Calculated properties

With DFT (PBEsol), we obtain for a (110) film of RhPt4 (about 9 Å thick ({210} on the underlying cubic axes), with Co for the outermost Pt) an average nearest-neighbor distance of 2.546 Å, a height difference Δz between the highest and lowest atoms of 7.161 Å and a shortest interatomic distance between a substituted site and the remainder of the film of 2.466 Å.